DFT results

Formula  Space group  Case  Method  Result  measured
CuPt-ordered InGaP2  -  (11-20) facet, 8.1 Å thick film  HSE06@PBE  calculated band gap 2.04 eV  bulk InGaP2 (CuPt-ordered, R3m): band gap = 1.8 eV (298 K, spontaneously ordered sample, approximate value)
PbSiGe2  Cm  (010) surface, 8.4 Å film  GGA-PBE  E_vac − EF 4.56 eV  -